First-principles data

H-terminated Ge(001)-(2×1) except at the reaction site, reaction F* + H* → HF(g) (recombinative desorption) at the two atoms of one dimer (Ge-F and Sn-H), surface supercell of 2.56 nm² | RPBE//r2SCAN+rVV10 (remark: not checked against measurements) | reaction energy with products at infinite separation 0.80 eV | E_rxn, adsorbed final state, no desorption 0.79 eV | desorption energy of the gaseous product 0.01 eV
rhombohedral Bi2Se3 (R-3m), P on Se's site, on the 6c site with 3 Bi neighbours at a mean 2.85 Å | DD-RSH-CAM (remark: spin-orbit coupling matters here, and is left out; a charge may not be stable; an unsure finite-size correction; this method missed its lab check) | transition level ε(5+/1-) measured from the VBM 0.21 eV | transition level ε(5+/1-) measured down from the CBM 0.54 eV
the transition state in the aqueous oxidation of the Ge-Ge bond of Ge(GeH3)3-GeH3 (a cluster model of germanium) by H2O2 with HCl, 3 further explicit waters, etchant at 1 mol/L, its parts already together, one-step oxidation; at this point: 2 Ge-O bonds form, Ge-Ge breaks and O-O breaks | ωB97M-V/SMD//B3LYP-D4 (remark: probably too high, as this functional overestimates saddles with a long O-O bond) | Wiberg bond order (WBO) of the germanium–germanium bond to the leaving group 0.77 | IAO partial charge of the central Ge -0.07 e | IAO partial charge of the leaving germanium atom 0.38 e | Wiberg bond order of the Ge–O bond being formed 0.17
shorted FeCAP made of (001)-oriented Pca21 Hf0.5Zr0.5O2 and (111)-oriented, titanium-terminated TiN electrodes, 8 cation planes thick, ordered alloy, rock-salt TiN strained to fit the film, abrupt single-domain model, polarization counted from cubic fluorite, polarized from bottom to top, with one added O atom between cation planes 4 and 5 from the bottom, one per 79 Å², neutral cell, planes counted from the interface that the polarization points away from | r2SCAN+rVV10 (remark: not checked against measurements; the added atom left the layer that it was put in; the film became distorted at an interface) | defect-induced band shift in cation layer 7 with respect to the Fermi level -0.12 eV | defect-induced band shift in cation layer 8 with respect to the Fermi level -0.02 eV
Al(CH3)(ads) on Ir(100), A = 1.19 nm² | rev-vdW-DF2 | surface work function at 0.8 adsorbates/nm² 5.56 eV | mean Bader charge per adsorbate at 0.8 per nm² 1.38 e | surface work function at 6.7 adsorbates/nm² 5.10 eV | mean Bader charge per adsorbate at 6.7 per nm² 1.35 e | surface work function at 8.4 adsorbates/nm² 5.03 eV | mean Bader charge per adsorbate at 8.4 per nm² 1.36 e
amorphous Ga-Zn oxide (Ga:Zn = 1:2), Ga atom (bonded to 4 O; 3.14 Å from the defect) at an O vacancy holding one H (charge -1; as H on metal; the missing O was bonded to 1 Ga and 2 Zn; nearest metals Zn at 1.4 Å, Ga at 1.6 Å, Zn at 2.3 Å, Zn at 3.2 Å and Zn at 3.3 Å) | LAK on r2SCAN geometries (remark: such values missed their lab check; a learned potential made the glass; metals trap two of the electrons, and in HSE06 such forms are almost never as stable as charge +1; the sign means little, as η is near 1) | gallium-71 quadrupolar coupling C_Q 25.8 MHz
AlSb (F-43m, no. 216), Sb_Al at the (111) intrinsic stacking fault, q = 0 | HSE06 on r2SCAN geometries (VASP) (remark: not checked against measurements) | E_seg at the site nearest the fault plane, negative for binding -0.174 eV
bare MgO(100), recoil ejection of Mg from the surface, kick 50° from the outward normal at a random open azimuth to the Mg atom, which has 5 Mg-O bonds to the surface and lies 0.04 Å below the highest atom, 1.41 nm² cell at 0 K, one trajectory after a recoil of 18.21 eV | r2SCAN molecular dynamics | restoring force on the magnesium atom at t = 60.93 fs 1.82 eV/Å | restoring force on the magnesium atom at t = 80.39 fs 0.77 eV/Å | restoring force on the magnesium atom at t = 106.52 fs 0.31 eV/Å